DFT results

We ran ωB97X-D3(BJ) on gaseous Zn(SiH3)⁺ (singlet, cation of: (silyl)zinc) and found that its d(Zn–Si) is 2.455 Å. When gaseous Zn(SiCl3)Cl⁺ (doublet, cation of: chloro(trichlorosilyl)zinc) is calculated with ωB97X-D3(BJ), the d(Zn–Si) is 2.566 Å, the distance from central Zn to ligand Cl is 2.064 Å and the Cl–Zn–Si angle is 179 deg. We ran PBE0-D3(BJ) on gaseous Zn(SiH3)2 and found that its Zn-Si internuclear separation (center-ligand) is 2.372 Å, its central Zn atomic charge from intrinsic atomic orbitals is 0.96 e and its net Bader charge on the Zn center is 0.30 e. We ran ωB97X-D3(BJ) on gaseous Zn(SiH3)2⁻ (doublet, anion of: bis(silyl)zinc) and found that its distance from central Zn to ligand Si is 2.433 Å and its silicon–zinc–silicon angle is 132 deg.